{"compound": "orthorhombic La2SnO5", "space_group": "No. 62", "system": "fluorine-on-oxygen substitution (F_O)", "method": "the study of a defect in HSE06 (in r2SCAN's lattice)", "HSE06 energy separation between the deepest defect level and the nearest band edge [eV]": 0.93, "EC − ED of the dopant (HSE06) [eV]": 0.93}